Calculated properties

formula, space group, system, method, remark, result
Ga3NAsSb, Imm2, -, DFT (PBEsol), -, DOS within ~0.2 eV of E_F 0.191 states/eV per atom
La2Ni3Ge (lanthanum nickel germanide), #187, "(11-20) facet, 8.2 Å film", hybrid DFT (HSE06), -, DOS within ~0.2 eV of E_F 0.620 states/eV per atom
Sc2O (scandium oxide), #141, "(101) facet, 11.9 Å film", r²SCAN+D3(BJ)-ATM, -, DOS within ~0.2 eV of E_F 0.815 states/eV per atom
WRh3, P63/mmc, "(10-11) surface, 6.4 Å film", DFT (PBEsol), -, DOS within ~0.2 eV of E_F 1.158 states/eV per atom
Sc2PBi, #160, -, DFT (LDA), -, DOS within ~0.2 eV of E_F 0.808 states/eV per atom; Fermi-surface average of v_F 3.039 10⁵ m/s
Ir8In intermetallic, #139, "(100) facet, 8.2 Å film", DFT (r2SCAN), -, DOS within ~0.2 eV of E_F 1.374 states/eV per atom
Mg4Cu2Zn intermetallic, #166, "(0001) facet, 21.1 Å film", N12, -, DOS within ~0.2 eV of E_F 0.328 states/eV per atom
RhPd5 intermetallic, #123, "(110) facet, 5.8 Å film", r²SCAN+D3(BJ)-ATM, doubtful, DOS within ~0.2 eV of E_F 2.016 states/eV per atom